First-principles data

Crystal; Symmetry; Case; Functional; Remark; Result
C2H5* → CH3CH* + H* on C49 TiSi2(021) (Si-terminated, a < c < b setting); -; -; harmonic transition-state theory on optB88-vdW//rev-vdW-DF2; the same calculation in rev-vdW-DF2 missed its lab check on barriers; "log10(k_f/s⁻¹) at 200 °C 4.0; log10(k_f/s⁻¹) at 300 °C 5.5; log10(k_f/s⁻¹) at 400 °C 6.6; log10 k_b (s⁻¹ per site, unit coverages) at 300 °C 8.7"
wurtzite GaN; P63mc; As on N's site next to As on N's site, in its lowest form at each charge; HSE06; not checked against measurements; "relaxation volume in charge state 0 34.6 Å3; rate of change of formation energy with (001) in-plane biaxial tensile strain at charge 0 -624 meV/%; rate of change of the formation energy with uniaxial-stress tensile strain along [100], q = 0, lowest value over orientations -216 meV/%; strain sensitivity of the defect formation energy under [100] uniaxial tensile stress, signed maximum over orientations (q = 0) -204 meV/%"
GeSi3; No. 115; substitutional I impurity at the Ge site, ordered phase of the alloy; r²SCAN with HSE06 band edges; "a charge may not be stable; this method missed its lab check"; "(+2/+1) thermodynamic transition level above the valence band edge 0.27 eV; (+2/+1) thermodynamic transition level below the conduction band edge 0.66 eV"
a-Si3N4 slab terminated by NH2 (4.3 nm⁻²) and NH (4.3 nm⁻²); -; "reaction N-[C4H8O]* + Ru(EtCp)(dmpd) → N-Ru(EtCp)* + [C4H8O]dmpd* (Ru(EtCp)(dmpd) = (2,4-dimethylpentadienyl)(ethylcyclopentadienyl)ruthenium) at a full inhibitor layer of butanal (bound by butanal → C4H8O*; 0.9 per nm²), at a gas pressure of 10 Pa, in a 1.16 nm² simulation cell"; transition-state theory on optB88-vdW//r²SCAN+rVV10; "not checked against measurements; crowded by its periodic images; from a constrained structure, not a true saddle; its edge-sharing tetrahedra may be unusually reactive; one patch of a glass that a learned potential made; the final products' energy is unknown; the slab has a lower form; with estimated vibrations"; "log10 of the net rate per site in s⁻¹ at 150 °C, ignoring competing reactions -62.0; log10 of the net rate per site in s⁻¹ at 250 °C, ignoring competing reactions -50.3; log10 of the net rate per site in s⁻¹ at 350 °C, ignoring competing reactions -42.3"
Al-terminated θ-CuAl2(100) surface with one O adatom per supercell; -; as-cut spacing of 1.09 Å from the top layer to the (Al) layer below, A = 115 Å² per surface cell; r²SCAN + Boltzmann transport; "this method missed its lab check on pure metals; the bare face reconstructs in this cell; includes a change of the whole surface's reconstruction"; "non-specularity 1 − p of electron scattering (0 if specular) 0.637; dρ/d(1/t) per surface in the thick-film limit, averaged over transport directions 9.29 μΩ cm nm; excess resistivity × film thickness per surface, thick-film limit, for current flow along [001] 7.79 μΩ cm nm; excess resistivity × film thickness per surface, thick-film limit, for current flow along [010] 10.78 μΩ cm nm; effective diffuse-scattering area per defect 19.4 Å²; defect contribution to resistivity times film thickness, relative to the clean surface and normalized to 1 defect/nm² 2.83 μΩ cm nm"
MoI4 adsorbate on Mo5Si3(110), Si-terminated; -; -; optB88-vdW//rev-vdW-DF2; "the same calculation in rev-vdW-DF2 missed its lab check; some starts fell apart, so it may be short-lived"; "adsorption energy E_ads (negative = bound) -3.60 eV; energy of formation from Mo(s), HI(g) and H2(g) -4.87 eV"
bare Ru(0001); -; "reaction Hf(NEtMe)4 → Hf(NEtMe)3* + NEtMe* (Hf(NEtMe)4 = tetrakis(ethylmethylamido)hafnium) at a full inhibitor layer of ethanol (bound by EtOH → C2H5O* + ½ H2; 5.7 per nm²), 1.57 nm² cell, gas at 10 Pa"; transition-state theory on r²SCAN+rVV10; "not checked against measurements; an unconfirmed saddle; the inhibitors move aside, over an unknown barrier; with estimated vibrations"; "log10 of the frequency factor for reaction of the adsorbed molecule in s⁻¹ at 250 °C 9.7; log10 k_fwd (k_fwd in s⁻¹, adsorbed reactant) at 250 °C -9.7"
reaction Ir(EtCp)(cod)* → Ir(cyclo[C(CHCH3)CHCHCHCH])(cod)* + H* on Ir(111) precovered with 5.6 NH per nm²; -; 1.61 nm² cell, cod: 1,5-cyclooctadiene; optB88-vdW//rev-vdW-DF2; "the same calculation in rev-vdW-DF2 missed its lab check on clean surfaces' barriers; the layer has a lower arrangement that the search missed; the layer rearranges into a lower form than its reference; the search may have missed a lower arrangement of the layer"; "activation barrier relative to the adsorbed reactant 1.52 eV; saddle-point energy with respect to the gaseous reactant 0.15 eV"